First-principles data

* Si dangling bond (backed by three O) with B in place of the Si near the interface of SiO2 on Si0.75Ge0.25(001) strained to Si, d_int = 3.6 Å (in a-SiO2, from interface #2): HSE06 (remark: one site in one model; not checked against measurements) passivation reaction energy (negative if exothermic) exchanging atoms with α-rhombohedral B and Si (Fermi level at mid-gap of Si0.75Ge0.25) -1.12 eV
* Si dangling bond (backed by two Si and one Ge) with B in place of the Si near the interface of SiO2 on Si0.5Ge0.5(001) strained to Si, located in Si0.5Ge0.5, interface 2 at a distance of 0.8 Å: HSE06 (remark: one site in one model; not checked against measurements) passivation reaction energy (negative if exothermic) exchanging atoms with α-rhombohedral B and Si (Fermi level at mid-gap of Si0.5Ge0.5) 0.74 eV